First-principles data

Compound & Space group & System & Functional & Result \\
\hline
Ti3V2Ru2 & R-3m & - & DFT (r2SCAN) & density 7.32 g/cm³; energy above competing phases -11 meV/atom; cohesive energy 5.65 eV/atom; states at Fermi level 0.46 per eV per atom \\
NbOsSi2 & Pbam, no. 55 & - & DFT (r2SCAN) & shear modulus 112 GPa; Young's modulus 290 GPa \\
V2W3O14 & P2_1/m, no. 11 & - & r2SCAN+D4 & net moment 0.00 μB per atom \\
Ba3GeNb32O56 & Pm, no. 6 & - & hybrid DFT (HSE06) & calculated band gap 0.87 eV \\
(1 1 1)-oriented Ni8Pt8B surface & I4/mmm, no. 139 & slab: large & DFT (r2SCAN) & adsorption energy of H2O by r2SCAN -0.66 eV; adsorption energy of NH3 by r2SCAN -1.45 eV; adsorption energy of H2O less that of NH3 by r2SCAN 0.79 eV \\
full-Heusler Fe2TiSi & - & gap: G0W0, wavelength: 589, thickness: 500 & r2SCAN with independent particles and G0W0's gap, at long wavelengths & long-wave refractive index by independent particles 4.97; long-wave birefringence by independent particles 0.000 \\
Sr4Ti2SnO10 & Cmce, no. 64 & - & hybrid DFT (HSE06) & volume 12.9 Å³ per atom \\
Ru2O5 & P4_2/mnm, no. 136 & - & DFT (r2SCAN) & volume 12.6 Å³ per atom \\